{"compound": "O on 2 ML Pt/W(110) under -3.7% strain", "method": "PET-MAD (a learned potential)", "E_ad of O at 1/4 ML coverage [eV]": -1.71, "adsorption energy E_ads of the O added between 1/4 and 1/2 ML [eV]": -1.29, "oxygen adsorption energy for the coverage step from 1/2 to 1 ML [eV]": 0.199, "perpendicular O vibrational frequency at 1/4 ML [cm-1]": 420}